Simulation summary

NiCu5Pt2 [I4/mmm], biaxially strained by -2% in the (100) plane by BEEF-vdW (remark: doubtful: the average over energy may be far from the value at the Fermi level itself, and can even change the other way) => average DOS within approximately ±0.2 eV of the Fermi level 0.721 states/eV per atom
W2VCN2 [C2] by DFT (r2SCAN) => average DOS within approximately ±0.2 eV of the Fermi level 0.346 states/eV per atom